Calculations on a surface Ir atom (bonded to 9 Ir, and to Cl and Ti of the adsorbate; 0.1 Å above the adsorbate-free surface's top heavy atom; one of 2 alike) beside the adsorbed product of the step TiCl4 → TiCl3* + Cl* on bare Ir(111) (coverage 0.98 per nm²) with r2SCAN on r2SCAN+rVV10 geometries (remark: the product may have lower forms) yield a Bader effective charge of iridium in the ground state of -0.02 e, a Bader charge of Ir with the core hole (hole charge included) of -0.17 e and a difference between the highest and lowest initial-state Ir 4f7/2 shifts of like atoms of 0.08 eV.

With r2SCAN, we obtain for an added iridium atom in sp²-hybridized amorphous BN (charge +2, mean over cells' lowest sites) (remark: the glass is a bond-switching model; an electronic state is unsure) a Bader effective charge of Ir, positive for electron loss of 0.64 e and a N↑ − N↓ of 1 μ_B.